Task: estimate the vdW-DF-C09 result for a two-dimensional crystal of 2H-TaS2 (1 layer).
Answer: cleavage energy 0.5 J m⁻²

Q: What does GGA-PBEsol give for Sn2PbSeTe2(11-20) surface (space group P3m1) (6.6 Å film)?
A: The surface energy γ is 0.4 J m⁻².

Q: What does GGA-PBE give for In2Al3P4As(100) surface (space group Imm2) (8.0 Å film)?
A: The EA is 4.3 eV.

Q: What does GGA-PBE give for a neutral In-site vacancy in YSc2InN4 (space group C2/m) (32-atom cell, from the pure elements)?
A: The E_f is 4.1 eV.